Simulation summary

- hydroxylated α-cristobalite SiO2(101) (single silanols, 4.9 OH/nm²), surface O atom (bonded to H and Si, and to Ru of the adsorbate; level with the adsorbate-free surface's top heavy atom) beside the adsorbed product of the step O-H* + Ru(EtCp)(dmpd) → O-Ru(EtCp)* + Hdmpd (dmpd = 2,4-dimethylpentadienyl), coverage = 0.61/nm2: r²SCAN+rVV10 (remark: the product may have lower forms) internuclear distance of the oxygen-hydrogen bond 0.96 angstrom, internuclear distance of the oxygen-silicon bond 1.66 angstrom, O–Ru bond length to the adsorbate 2.31 angstrom
- pristine am-InGaZnO4 surface, surface Ga atom (bonded to 3 O, and to C of the adsorbate; 1.2 Å below the adsorbate-free surface's top heavy atom) beside reacted CF2 (split into CF (on Ga and O) and F (on Ga and Zn)), coverage = 0.86/nm2: r²SCAN ΔSCF on r²SCAN+rVV10 geometries (remark: its lab check passed, but had no case like this; one small patch, and a learned potential made the glass; its calibration, in a metal, may not carry over; other products may be lower) Ga 2p3/2 core-electron binding energy (CEBE) from the adsorbate-free substrate's vacuum level on a scale anchored to one measured line 1124.06 eV